First-principles data

At the DD-RSH-CAM level, Pb substituting for Al (Pb_{Al}) in GaAl₃P₄ [P4̄3m] (chemically ordered alloy) (remark: a lower state may be missing; a further charge may be stable; this method missed its lab check) shows an upper limit of the stable charge-state range of 1 e.
At the r²SCAN-D4/SMD//B3LYP-D4 with no outer waters level, the aqueous equilibrium [Zr(C5H7O2)(OH)3(H2O)] + C5H8O2 ⇌ [Zr(C5H7O2)2(OH)2] + 2 H2O (ligand, in any protonation state: acetylacetonate) (remark: not checked against measurements, and ωB97M-V/SMD's mean absolute error on binding constants is 9.3 log units) shows a decimal logarithm of the equilibrium constant K at 25 °C of 7.5.
According to HSE06, a silicon vacancy (V_Si) in the vicinity of the Si(001)-Al₂O₃ interface (3.0 Å into the Si from interface 2, the lower (001) face of Si against Al2O3, at a site bonded to 4 Si) (remark: one site in one model; includes a wider rearrangement of the stack; not converged with the cell's size; an unsure charge correction; this method missed its lab check) has a spacing of the (q/q−1) and (q+1/q) charge transition levels, U_eff = ε(q/q−1) − ε(q+1/q), at q = -3 of -0.32 eV.
According to r2SCAN, an O atom (bonded to 4 In; 2.63 Å from the defect) at an O vacancy holding two H (charge +2; as one H on metal and a hydroxyl; the missing O was bonded to 3 In; nearest metals In at 1.9 Å, In at 2.2 Å, In at 2.7 Å, In at 3.1 Å and In at 3.3 Å) in amorphous In-Zn oxide (In:Zn = 5:1) (remark: not checked against measurements; a learned potential made the glass; without the cell's charged background, about 0.2 eV higher per unit of positive charge; with the core hole its sign may differ) has an initial-state contribution to the O 1s binding energy shift from the average over O atoms in the defect-free film of 0.01 eV and an O 1s binding energy shift in the initial-state approximation, relative to the same atom without the defect of -0.02 eV.
According to HSE06 on r²SCAN geometries, a Zn atom (bonded to 5 O; to 6 O without the defect; 3.60 Å from the defect) at an O vacancy holding one H (charge +1; as H on metal; the missing O was bonded to 3 Ga; nearest metals Ga at 1.7 Å, Ga at 2.1 Å, Ga at 3.0 Å, Ga at 3.0 Å and Zn at 3.1 Å) in amorphous Ga-Zn-O with Ga:Zn = 2:1 (remark: such values missed their lab check; a learned potential made the glass) has a ⁶⁷Zn quadrupole coupling C_Q (eQV_zz/h) of 18.6 MHz.
According to r²SCAN with HSE06 band edges, a Pd substitutional on Dy in cubic dysprosium oxide (Wyckoff 8a site, 6-fold coordinated by O, mean neighbour distance 2.28 Å) (remark: less sure for a partly filled d or f shell; the host's gap may be too narrow) has a (+/0) donor level above the valence band of 2.39 eV, a (+/0) donor level below the conduction band of 3.06 eV, a (0/-) acceptor level above the valence band of 2.67 eV and a (0/-) acceptor level below the conduction band of 2.78 eV.
According to ωB97X-D3(BJ), the protolytic cleavage of a ligand from Ga(CH₃)₃ by (CH₃)₃CNH₂ yielding Ga((CH₃)₃CNH)(CH₃)₂ and CH₄ in the gas phase has a S(products) − S(reactants) at 298 K and 1 bar of -39.4 J/(mol K) and a ΣZPE(products) − ΣZPE(reactants) of -0.4 kJ/mol.
At the PBE0-D3(BJ)//ωB97X-D3(BJ) level, the exchange reaction MoF₅(g) + Al(N(CH₃)₂)3(g) → Mo(N(CH₃)₂)F₄(g) + Al(N(CH₃)₂)2F(g) (remark: not checked against measurements) shows an enthalpy of reaction at 298 K of -156.8 kJ/mol.
At the r²SCAN+rVV10 on rescaled rev-vdW-DF2 geometries level, inward diffusion of F at the Si/Ti-terminated C54-TiSi2(131) surface (axes a < b < c, the most weakly bound atom of an adsorbed layer of 9.5 F atoms/nm² (7 per cell), with the others left on the surface, from its most stable site on the surface to that up to 2.15 Å deep) (remark: not checked against measurements; metastable, as a structure with a displaced host atom lies lower; the saddle leads to a state with another adatom moved) shows an overall classical barrier height (ZPE excluded) of 3.39 eV.
At the PBEsol ΔSCF on r²SCAN geometries level, the Al-Ca pair (Al_{Hf}–Ca_{Hf}) in monoclinic hafnium oxide (charge -3, atom: Al with 6 O at 1.82 to 2.17 Å, part of the defect) (remark: such values missed their lab check, which had only other elements) shows an Al 2p binding energy minus that of aluminum substituting for hafnium in charge state -1 of -0.66 eV.
At the HSE06 on r²SCAN+rVV10 geometries level, cubic rocksalt (B1) AlN with 16.7% yttrium substitution on the cation sublattice (zero external stress, random alloy modelled by one Al₄₀Y₈N₄₈ SQS) (remark: not checked against measurements) shows a valence band edge relative to the wurtzite VBM, with levels aligned at the anions of 0.78 eV and a conduction band minimum relative to that of the wurtzite phase, anion-aligned of -0.20 eV.
At the r²SCAN ΔSCF on r²SCAN+rVV10 geometries level, a C atom (in a molecule with no bond to the surface; bonded to H and 2 C; one of 5 alike) of intact adsorbed aniline on Si(100)-(2×1):H,OH with one of each on every dimer and all OH along the same edge of the row (adsorbate coverage of 0.85 per nm²) (remark: not checked against measurements; the surface is metastable, as it has a lower form) shows a carbon 1s core-level binding-energy shift relative to C bonded to H and 2 C in gaseous aniline, a mean over 5 such atoms of -0.71 eV, an initial-state part of the C 1s shift (relative to C bonded to H and 2 C in gaseous aniline, a mean over 5 such atoms) of 0.38 eV and a final-state (screening) part of the C 1s shift (relative to C bonded to H and 2 C in gaseous aniline, a mean over 5 such atoms) of -1.09 eV.
According to HSE06, a near-interface O vacancy with added NH, for a-SiO₂ on a-InGaZnO₄ (1.3 Å deep in a-InGaZnO₄, measured from interface 1) (remark: one site in one model; the passivant doesn't stay bonded at the defect; the defect moves or rebonds away from this site) has a net spin magnetic moment in charge state +6 of 0.00 Bohr magnetons.
At the harmonic transition-state theory on RPBE//rev-vdW-DF2 level, the surface reaction BH₃* → BH₂* + H* over Rh(211) in the presence of 1.7 adsorbed acac groups per nm² (1.78 nm² cell, acac: acetylacetonate) (remark: any barrier to entering the layer is left out) shows a log10 of the reactive sticking coefficient at 300 °C, neglecting site blocking by the layer of 0.0.
At the PBEsol ΔSCF on r²SCAN+rVV10 geometries level, a C atom (bonded to H, C and N, and to Ta of the surface; one of 2 alike) of intact adsorbed pyrrole on uncovered, distorted (100) face of TaN in its cubic phase (adsorbate coverage of 0.65 per nm²) (remark: its lab check passed, but had no case like this; the thin slab distorts; the surface is metastable, as it has a lower form; the slab is probably too thin, so it may be 0.4 eV off) shows a C 1s core-level binding energy relative to EF (calibrated against one experimental peak) of 285.05 eV.
According to rev-vdW-DF2, the band of the O-H stretch of hydrogen-bonded OH bonded to Si (one mode per cell) at the reacting site after the step O-H* + Hf(OEt)4 → O-Hf(OEt)3* + EtOH on α-cristobalite SiO₂(101) with a single-silanol density of 4.9 nm⁻² (A_cell = 1.6 nm²) (remark: the product may have lower forms) has a mean length of the bonds involved in the stretch of 1.011 Å.